Computed values

| formula | symmetry | case | method | remark | result | expt. |
|---|---|---|---|---|---|---|
| ordered NiGa0.5Al0.5 | #225 | - | GGA-PBEsol | - | softest optical mode frequency at q = 0 (negative if unstable) 161.3 cm^-1 | - |
| 3C-SiC | F-43m | - | MS2 | - | electron effective mass m* 0.29 m_0 | electron mass = 0.32 m_e (3C, conductivity) |
| CdSc2SnO6 | P-6m2 | on the lattice of CdIn2SnO6 | r2SCAN meta-GGA | - | D(E) averaged from about 0.2 eV below to about 0.2 eV above E_F 0.066 states/eV per atom | - |
| ordered Mg0.75Cd0.25O | #221 | (110) in-plane biaxial strain of +1% | HSE06 hybrid DFT | - | theoretical band gap 2.6 eV | - |
| Ga2S3 (gallium(III) sulfide) | #167 | - | PET-OMat-S (machine-learned potential) | - | softest optical mode frequency at q = 0 (negative if unstable) 61.35 cm^-1 | - |
| MgCuPBr | #123 | - | r2SCAN meta-GGA | - | D(E) averaged from about 0.2 eV below to about 0.2 eV above E_F 0.602 states/eV per atom; mean Fermi velocity ⟨v_F⟩ 4.239 10⁵ m/s | - |
| InAl6P2Sb5 | R3m | - | MACE-MPA-0 (machine-learned potential) | without LO-TO splitting | highest-frequency Γ mode without LO–TO splitting 399 cm^-1 | - |
| ordered Al0.75In0.25P | #215 | (001) biaxial strain, ε_∥ = +1%, ε_⊥ = 0 | GGA-PBEsol | - | hole effective mass (harmonic mean over directions) 0.341 m_0; E(ε) − E(0) 2.355 meV atom⁻¹; ⟨σ_∥⟩ (tension positive) 1.745 GPa | - |